formula & space group & method & result \\
\hline
Ge3 Rh4 Sb1 Sr2 & P-4m2 & r2SCAN meta-GGA & interband ε2 (3 eV) 8.9; interband ε2 (5 eV) 6.1 \\
Au6 Mg2 Pt1 & C2/m & r2SCAN meta-GGA & elastic constant (C11) 174 GPa; elastic constant (C12) 126 GPa; elastic constant (C13) 114 GPa; elastic constant (C22) 162 GPa; elastic constant (C23) 120 GPa; elastic constant (C33) 176 GPa \\
TlMo6S8 & R-3 & r2SCAN meta-GGA & unscreened plasma energy of free electrons 1.41 eV; lowest plasmon 21.82 eV; sunlight absorbed by an opaque piece 63 %; daylight through a 10 nm film 32 %; width of hyperbolic range 0.00 eV; mean interband ε2 from 800 to 2500 nm 7.2 \\
K2 Li1 Pa1 S4 & P2/m & r2SCAN+rVV10 shifted to the HSE06 gap & onset of direct absorption at 1 per μm 3.02 eV; calculated onset above band gap 0.15 eV; onset of direct absorption at 10 per μm 3.26 eV; direct absorption at 589 nm 0.00 per μm; efficiency of an ideal solar cell 0.5 μm thick by direct absorption 4.3 % \\